{"compound": "ordered Hf0.25Ti0.75O2", "space_group": "I-42m", "method": "MACE-MPA-0 (machine-learned potential)", "remark": "doubtful: the cell and its end members may not have kept one structure", "energy of mixing ΔE_mix (reference states: HfO2 and TiO2, both in space group P42/nmc) [meV per atom]": -5.333}